1. P42/nmc HfO₂ containing 3.12 cation% La, 3.12 cation% Sc and compensating vacancies on 1.56% of O sites, stress-free, one quasi-random Hf30LaScO63 cell: r2SCAN+rVV10 (remark: this method missed its lab check; the tetragonal cell is distorted, and is tetragonal only on average) energy relative to the polar orthorhombic Pca2_1 phase 33.0 meV per formula unit
2. gaseous WHF3, name: trifluorohydridotungsten: ωB97M-V//ωB97X-D3(BJ) proportion of W 5d character in the vertically ionised molecular orbital 80 %, proportion of F 2p character in the vertically ionised molecular orbital 17 %, hole-orbital RMS radius (vertical ionisation) 1.3 Å
3. bixbyite yttrium oxide, Y-site W, on the 8a site with 6 O neighbours at a mean 2.28 Å: DD-RSH-CAM E_ZPL (hole capture, initial charge +2) 3.58 eV, relaxation energy for hole capture in charge state +2 1.25 eV, mean phonon energy ħω for hole capture at q = +2 77 meV, lower bound on the electron–phonon coupling strength (Huang–Rhys S) for hole capture at defect charge +2 16.2, classical barrier ΔEb for non-radiative hole capture in the +2 charge state 1.07 eV, luminescence peak if a centre of charge +2 captures a hole radiatively 2.32 eV
4. bare Cu(111) slab, full inhibitor layer of imidazole (bound by imidazole → C3H3N2* + ½ H2), 1.48 nm² cell, 6.1 molecules per nm²: r2SCAN+rVV10 electronic work function (eWF) 2.21 eV
5. bare Ru(0001) slab, reaction [CH3O3S]* + Hf(NMe2)4 → NMe2* + [CH3O3S]Hf(NMe2)3* (Hf(NMe2)4 = tetrakis(dimethylamido)hafnium) at a full inhibitor layer of methanesulfonic acid (bound by MeSO3H → CH3SO3* + ½ H2; 5.7 per nm²), 1.57 nm² cell, gas at 10 Pa: transition-state theory on optB88-vdW//r2SCAN+rVV10 (remark: not checked against measurements; a surface atom is drawn up, over an unknown barrier; from a constrained structure, not a true saddle; includes a rearrangement of the surface; the final products' energy is unknown; with estimated vibrations) log10 of the net rate per site in s⁻¹ at 150 °C, ignoring competing reactions -51.7, log10 of the net rate per site in s⁻¹ at 250 °C, ignoring competing reactions -43.1, log10 of the net rate per site in s⁻¹ at 350 °C, ignoring competing reactions -37.3
6. CuAu-I Ga₀.₅Al₀.₅As, Al-site Na, an ordered alloy: HSE06 (remark: may be too deep) zero-phonon line for electron capture in charge state -1 1.16 eV, Franck–Condon relaxation energy on electron trapping by the -1 charge state 0.25 eV, average phonon energy for electron capture in charge state -1 25 meV, lower bound on the electron–phonon coupling strength (Huang–Rhys S) for electron capture at defect charge -1 9.9, classical barrier height Eb for radiationless electron capture at defect charge -1 0.82 eV, luminescence peak if a centre of charge -1 captures an electron radiatively 0.91 eV
7. the reaction tmeda* → CH3N(CH2)CH2CH2N(CH3)CH3* + H* on Co/Si-terminated CoSi(100), tmeda: tetramethylethylenediamine: r2SCAN+rVV10//rev-vdW-DF2 (remark: not checked against measurements; the slab's lower magnetic state isn't used) ΔEr (each adsorbed species calculated separately) 0.24 eV
8. substitutional fluorine impurity (F_O) in amorphous In-Ga-Zn-O of composition In:Ga:Zn = 2:3:1, charge +1, as a fluoride ion, with F bonded to Ga at 1.90 Å, In at 2.33 Å: r2SCAN (remark: a learned potential made the glass) highest harmonic vibrational frequency of the defect atoms (host fixed) 409 cm-1, Bader charge q_Bader of that F -0.80 e
9. substitutional defect Co_Se in an unsupported 2H-MoSe₂ sheet one monolayer thick: rev-vdW-DF2 (remark: a lower bound, as the guest's own compounds aren't counted; not checked against measurements) neutral defect formation energy under Mo-rich conditions, with μ_Co referenced to hcp Co 2.90 eV, neutral defect formation energy under Se-rich conditions, with μ_Co referenced to hcp Co 3.82 eV
10. complex of H with a Si dangling bond (back-bond atoms: Ge, O, Si) near the interface of HfO₂/SiO₂ on Si₀.₇₅Ge₀.₂₅(001) held at the in-plane lattice constant of Si, 0.6 Å into the Si0.75Ge0.25 from interface 1, the upper (001) face of Si0.75Ge0.25 against SiO2: r2SCAN (remark: one site in one model; a lower structure may be missing; the same calculation in HSE06 missed its lab check) H binding energy at fixed charge state q = 0 (free-atom reference, positive = bound) 3.54 eV, Eb vs. free H atom (EF = EV of Si₀.₇₅Ge₀.₂₅, positive when bound) 3.54 eV, energy cost of removing the bound H as a free atom with EF at mid-gap of Si₀.₇₅Ge₀.₂₅ 3.54 eV, energy released on binding a free H atom with the Fermi level at the bottom of the Si₀.₇₅Ge₀.₂₅ conduction band 3.54 eV
11. Al(CH₃CH(CH₂)CH₃)3 adspecies on the (110) surface of Al/Ir-terminated IrAl: rev-vdW-DF2 ΔE_ZPE upon adsorption -0.16 eV, q_Bader(ads) 0.16 e, ΔWF on adsorption, 1.79 nm² per adsorbate -0.37 eV, maximum harmonic vibrational wavenumber of the adsorbate 3025 cm-1
12. dissociation of S(O)H into SH and O in the gas phase: B2GP-PLYP-D3(BJ)//ωB97X-D3(BJ) (remark: not checked against measurements) bond dissociation energy (BDE) at 0 K 4.09 eV
13. tetragonal zirconium silicate [I4₁/amd], K in an interstitial position, in the growth that favours it most, with chemical potentials relative to the elements of -1.08 eV for K: r2SCAN with HSE06 band edges (remark: a lower state may be missing; not checked against measurements) ΔEf(q = +1) with the Fermi energy at the VBM 2.30 eV, ΔEf(q = 0) with the Fermi energy at the VBM 7.45 eV, defect formation enthalpy with the Fermi energy at midgap 5.53 eV
14. the aqueous oxidation of the Si-H bond of SiH2F-H by peracetic acid, 3 further explicit waters, etchant at 1 mol/L, multistep oxidation: DLPNO-CCSD(T)/CBS//B3LYP-D4 plus ωB97M-V/SMD solvation (remark: this method missed its lab check; the change with temperature is unreliable) log10 of the pseudo-first-order Eyring rate constant per bond in s⁻¹ at 80 °C and 1 mol/L etchant -1.8
15. gas-phase reaction Pd(MeCp)(allyl) → Pd(allyl) + MeCp: ωB97M-V//PBE0-D3(BJ) (remark: not checked against measurements; unsure, as CCSD(T) disagrees) bond strength as the dissociation enthalpy at T = 298 K 292.5 kJ/mol, Gibbs free energy of reaction at 298 K and 1 bar 230 kJ/mol, Gibbs free energy of reaction at 500 K and 1 bar 188 kJ/mol, Gibbs free energy of reaction at 700 K and 1 bar 145 kJ/mol
16. intermediate of the gas-phase ligand exchange MoO2Cl2 + Al(N(CH3)2)3 → MoO2(N(CH3)2)Cl + Al(N(CH3)2)2Cl, singlet, with both the old and the new bonds: r2SCAN-D4//ωB97X-D3(BJ) (remark: not checked against measurements) relative enthalpy ΔH at 298 K (isolated reactants taken as zero) -131.3 kJ/mol